Calculated properties

At the GGA-PBE level, CaCo2 (Fd-3m) shows a maximum on-site magnetic moment of 1.52 μB, a magnetization of 0.64 T, an abs((N_↑ − N_↓)/(N_↑ + N_↓)) at E_F of 75 % and a lowest energy among non-FM spin configurations, referenced to FM of 75 meV per magnetic atom.

At the r²SCAN+U level, NaNiFeF6 (R3) shows a V/N of 12.6 Å^3/atom.

At the GGA-PBE level, Ag₂DyIn (Fm-3m) (remark: 4f moments left out) shows a total magnetic moment per atom of 0.00 μ_B/atom.

According to r²SCAN, ClI₂Li₆N (I4/m) has a V/N of 18.6 Å^3/atom.

At the HSE level, tantalum oxytrifluoride (I4/m) shows a theoretical electronic band gap of 5.81 eV.

At the r²SCAN+U level, CoCr₅O₉ (P-3) shows an E_f of -2.16 eV per atom.

According to r²SCAN, NO₂YZr (Pna2₁) has a V/N of 13.1 Å^3/atom.

According to r²SCAN, EuHf₂LaN₄ (R-3m) has a V/N of 14.0 Å^3/atom.

According to GGA-PBE, B₄CoHf₂W (Immm) has a rigidity modulus of 141 GPa and a Young's modulus of elasticity of 348 GPa.

At the r²SCAN level, B₂MoTi (Amm2) shows a rigidity modulus of 226 GPa and a Young's modulus of elasticity of 533 GPa.

At the r²SCAN+rVV10 level, Bi₂₅Cl₂₇O₂₄ (P1) shows a total magnetic moment per atom of 0.00 μ_B/atom.

According to r²SCAN, LiAlF4 (P2/c) has a B_0 of 68 GPa.

According to HSE, K2LiGaAs2 (Ibam) has a theoretical electronic band gap of 1.85 eV.

According to r²SCAN+rVV10, CaMn₂N₂ (P-3m1) has a crystallographic density D_x of 4.74 g cm⁻³ and a cohesive energy per atom of 4.53 eV per atom.

According to r²SCAN, AgAuLi₂O₄ (P4₂/mnm) has a crystallographic density D_x of 6.85 g cm⁻³, an energy above the convex hull of competing phases of -2 meV per atom and a cohesive energy per atom of 3.56 eV per atom.

At the r²SCAN+rVV10 level, Cl₃EuLi (R3c) shows a V/N of 23.4 Å^3/atom.

At the GGA-PBE level, PRuS (P2₁/c) shows a rigidity modulus of 118.6 GPa and a Young's modulus of elasticity of 290 GPa.

According to PBEsol+DMFT at 600 K, Ca₉FeO₁₀ (R-3m) (double counting: following, kelvin: 600) has a magnetic-ion contribution to the states at the poorer edge of the DMFT gap (0 if there is no gap or a wide band sets it) of 4 %.

At the r²SCAN+U level, BeF₂O₂V₂ (I4₁md) shows a maximum on-site magnetic moment of 2.08 μB, a magnetization of 0.00 T and a lowest energy among non-FM spin configurations, referenced to FM of -298.3 meV per magnetic atom.

According to r²SCAN+rVV10, ordered InBr₀.₅Cl₀.₅ (Amm2) has a crystallographic density D_x of 4.81 g cm⁻³, an energy above the convex hull of competing phases of 11 meV per atom and a cohesive energy per atom of 2.87 eV per atom.

At the GGA-PBEsol level, Ag3W3O10 (P2/m) shows a V/N of 13.4 Å^3/atom.

According to r²SCAN, H₁₃Mg₂Rh₅ (P4/mmm) has a QTAIM atomic charge q(H) of -0.21 e.

According to r²SCAN, AsCd₂Cl (P-4m2) has a total magnetic moment per atom of 0.00 μ_B/atom.

At the HSE level, lutetium oxychloride (P4/nmm) shows a theoretical electronic band gap of 6.16 eV.